r2SCAN meta-GGA predicts that Ag3In8Ga (#89) has a minimum directional plasma frequency of 6.56 eV, a highest Drude plasma frequency along any direction of 6.88 eV, an unscreened plasma frequency along a of 6.88 eV, a plasma frequency along the b axis of 6.88 eV, a Drude plasma frequency for E ∥ c of 6.56 eV and an RMS Fermi velocity vF,rms of 10.49 10⁵ m/s.
r2SCAN meta-GGA gives LiCa3La3Mg6Au8Te6 (#129) a minimum directional plasma frequency of 0.12 eV, a highest Drude plasma frequency along any direction of 4.87 eV, an unscreened plasma frequency along a of 4.87 eV, a plasma frequency along the b axis of 4.87 eV, a Drude plasma frequency for E ∥ c of 0.12 eV and an RMS Fermi velocity vF,rms of 7.16 10⁵ m/s.
r²SCAN+rVV10 gives Li15Mg9Pd11AgSn12 (P3m1) a minimum directional plasma frequency of 5.25 eV, a highest Drude plasma frequency along any direction of 5.86 eV, an unscreened plasma frequency along a of 5.86 eV, a plasma frequency along the b axis of 5.86 eV, a Drude plasma frequency for E ∥ c of 5.25 eV and an RMS Fermi velocity vF,rms of 8.65 10⁵ m/s.
r2SCAN meta-GGA gives Dy2Ni9Ga8 (#166) a minimum directional plasma frequency of 2.17 eV, a highest Drude plasma frequency along any direction of 4.31 eV, an unscreened plasma frequency along a of 2.17 eV, a plasma frequency along the b axis of 2.17 eV, a Drude plasma frequency for E ∥ c of 4.31 eV and an RMS Fermi velocity vF,rms of 3.10 10⁵ m/s.
r²SCAN+rVV10 predicts that W3O6(P2O7) (Pnma) has a minimum directional plasma frequency of 1.36 eV, an ωp,max of 3.10 eV, an RMS Fermi velocity vF,rms of 3.53 10⁵ m/s, a bulk resistivity times mean free path, ρ0λ of 40.3 10⁻¹⁶ Ω m², a (ρλ)_min (best transport axis) of 24.2 10⁻¹⁶ Ω m² and a ρ0λ along the worst transport axis of 81.3 10⁻¹⁶ Ω m².
r2SCAN meta-GGA predicts that D03 Fe3Ni has a minimum directional plasma frequency of 6.73 eV, a highest Drude plasma frequency along any direction of 6.73 eV, an unscreened plasma frequency along a of 6.73 eV, a plasma frequency along the b axis of 6.73 eV, a Drude plasma frequency for E ∥ c of 6.73 eV and an RMS Fermi velocity vF,rms of 5.27 10⁵ m/s.
r²SCAN+rVV10 predicts that BaPtBi (P-6m2) has a minimum directional plasma frequency of 2.33 eV, a highest Drude plasma frequency along any direction of 4.58 eV, an unscreened plasma frequency along a of 4.58 eV, a plasma frequency along the b axis of 4.58 eV, a Drude plasma frequency for E ∥ c of 2.33 eV and an RMS Fermi velocity vF,rms of 5.37 10⁵ m/s.
r2SCAN meta-GGA gives Ti9Ge7 (#121) a minimum directional plasma frequency of 1.47 eV, a highest Drude plasma frequency along any direction of 2.77 eV, an unscreened plasma frequency along a of 1.47 eV, a plasma frequency along the b axis of 1.47 eV, a Drude plasma frequency for E ∥ c of 2.77 eV and an RMS Fermi velocity vF,rms of 2.65 10⁵ m/s.